DFT results

NaSCN [Pmn21]
functional: r²SCAN
ΔE_f: -0.43 eV atom⁻¹
experimental value: NaSCN (Pnma): formation enthalpy = -175 kJ/mol (298 K)

PbHgO₂ [R3̄m]
functional: r²SCAN
ΔE_f: -0.75 eV atom⁻¹

pyrite-type RhSe2 [Pa-3]
functional: r²SCAN
ΔE_f: -0.46 eV atom⁻¹

BaP₂O₅F₂ [C2]
functional: r²SCAN
ΔE_f: -2.82 eV atom⁻¹